DFT results

At the ωB97M-V/SMD//B3LYP-D4 level, the third transition state in the aqueous cleavage of the Si-O bond of Si(OH)3-OH by water (helped by H2PO4⁻) (3 further explicit waters, etchant at 1 mol/L, associative path; at this point: Si-O breaks) shows a WBI of the Si–O bond to the leaving group of 0.21, an IAO charge on the central Si atom of 1.91 e and a net atomic charge of the leaving O from IAO population analysis of -0.76 e.

At the RPBE//rev-vdW-DF2 level, HF(ad) → F(ad) + H(ad) on the Si-terminated C54-phase TiSi2(111) slab pre-dosed with 15.4 F per nm² (1.36 nm² cell) (remark: the layer has a lower arrangement that the search missed; the surface itself rearranges; counts from the reactant's rearranged layer; may include a further rebuilding of the surface) shows a transition-state energy relative to the gas-phase reactant of 0.88 eV and a transition-state energy relative to that on the clean surface, both referenced to the gas phase of 0.45 eV.